Calculated properties

| compound | case | theory | remark | result |
|---|---|---|---|---|
| the gas-phase reaction MoCl5(AsH3) → MoCl5 + AsH3 | - | a collision-limit estimate on ωB97M-V//PBE0-D3(BJ) | not checked against measurements; at the collision or kT/h limit | log10 of an upper bound on the high-pressure rate constant in s⁻¹ (300 °C) 13.1 |
| gas-phase reaction CuCp(NH3) → CuCp + NH3 | - | a collision-limit estimate on ωB97M(2)//PBE0-D3(BJ) | not checked against measurements | log10 of an upper bound on the high-pressure rate constant in s⁻¹ (200 °C) -1.1; log10 of an upper bound on the high-pressure rate constant in s⁻¹ (300 °C) 2.0; log10 of an upper bound on the high-pressure rate constant in s⁻¹ (400 °C) 4.2 |
| gas-phase reaction MoCl5(NH3) → MoCl5 + NH3 | - | a collision-limit estimate on PBE0-D3(BJ) | not checked against measurements | log10 of an upper bound on the high-pressure rate constant in s⁻¹ (200 °C) 6.1; log10 of an upper bound on the high-pressure rate constant in s⁻¹ (300 °C) 8.1; log10 of an upper bound on the high-pressure rate constant in s⁻¹ (400 °C) 9.5 |
| gas-phase reaction Ru(Me-amd)2(CO)2 → Ru(Me-amd)2(CO) + CO | Me-amd: N,N'-dimethylacetamidinato | a collision-limit estimate on ωB97M-V//PBE0-D3(BJ) | not checked against measurements | log10 of an upper bound on the high-pressure rate constant in s⁻¹ (200 °C) 0.3 |
| gas-phase reaction Ta(SiH3)F4 → TaF4 + SiH3 | - | a collision-limit estimate on r2SCAN-D4//PBE0-D3(BJ) | not checked against measurements | log10 of an upper bound on the high-pressure rate constant in s⁻¹ (200 °C) -5.8; log10 of an upper bound on the high-pressure rate constant in s⁻¹ (300 °C) -1.7; log10 of an upper bound on the high-pressure rate constant in s⁻¹ (400 °C) 1.2 |
| gas-phase reaction W(CO)5(PH3) → W(CO)4(PH3) + CO | - | a collision-limit estimate on ωB97M-V//PBE0-D3(BJ) | not checked against measurements | log10 of an upper bound on the high-pressure rate constant in s⁻¹ (200 °C) -2.1; log10 of an upper bound on the high-pressure rate constant in s⁻¹ (300 °C) 1.5; log10 of an upper bound on the high-pressure rate constant in s⁻¹ (400 °C) 4.0 |
| gas-phase reaction Sr(NEt2)2 → Sr(NEt2) + NEt2 | - | a collision-limit estimate on PBE0-D3(BJ) | not checked against measurements | log10 of an upper bound on the high-pressure rate constant in s⁻¹ (400 °C) -0.3 |
| the gas-phase reaction Rh(Me-amd)(C2H4)2 → Rh(Me-amd)(C2H4) + C2H4 | Me-amd: N,N'-dimethylacetamidinato | a collision-limit estimate on PBE0-D3(BJ) | not checked against measurements | log10 of an upper bound on the high-pressure rate constant in s⁻¹ (200 °C) 1.1; log10 of an upper bound on the high-pressure rate constant in s⁻¹ (300 °C) 4.2 |
| the gas-phase reaction TiI(OMe)3 → Ti(OMe)3 + I | - | a collision-limit estimate on CCSD(T)//PBE0-D3(BJ) | not checked against measurements | log10 of an upper bound on the high-pressure rate constant in s⁻¹ (200 °C) -13.4; log10 of an upper bound on the high-pressure rate constant in s⁻¹ (300 °C) -8.0; log10 of an upper bound on the high-pressure rate constant in s⁻¹ (400 °C) -4.2 |
| gas-phase reaction Pt(C5Me5)Me3 → Pt(C5Me5)Me2 + Me | - | a collision-limit estimate on PBE0-D3(BJ) | not checked against measurements | log10 of an upper bound on the high-pressure rate constant in s⁻¹ (300 °C) 0.1; log10 of an upper bound on the high-pressure rate constant in s⁻¹ (400 °C) 2.9 |
| the gas-phase reaction [Zn(OMe)2]2 → 2 Zn(OMe)2 | - | a collision-limit estimate on PBE0-D3(BJ) | not checked against measurements | log10 of an upper bound on the high-pressure rate constant in s⁻¹ (200 °C) 0.8; log10 of an upper bound on the high-pressure rate constant in s⁻¹ (300 °C) 4.0; log10 of an upper bound on the high-pressure rate constant in s⁻¹ (400 °C) 6.2 |
| gas-phase reaction W(CO)5(CNMe) → W(CO)5 + CNMe | CNMe: methyl isocyanide | a collision-limit estimate on ωB97M(2)//PBE0-D3(BJ) | not checked against measurements | log10 of an upper bound on the high-pressure rate constant in s⁻¹ (200 °C) -6.1; log10 of an upper bound on the high-pressure rate constant in s⁻¹ (300 °C) -1.9; log10 of an upper bound on the high-pressure rate constant in s⁻¹ (400 °C) 1.0 |
| gas-phase reaction Os(CO)5 → Os(CO)4 + CO | - | a collision-limit estimate on ωB97M-V//PBE0-D3(BJ) | not checked against measurements; may be wrong, to judge by measurements | log10 of an upper bound on the high-pressure rate constant in s⁻¹ (200 °C) -0.7; log10 of an upper bound on the high-pressure rate constant in s⁻¹ (300 °C) 2.6; log10 of an upper bound on the high-pressure rate constant in s⁻¹ (400 °C) 4.9 |